| Crystal | Symmetry | Theory | zz component of the P electric-field-gradient tensor in its principal axis system [×10²¹ V/m²] | η_Q(P) |
|---|---|---|---|---|
| SrSn(PO4)2 | C2/c | DFT (r2SCAN) | -3.03 | 0.08 |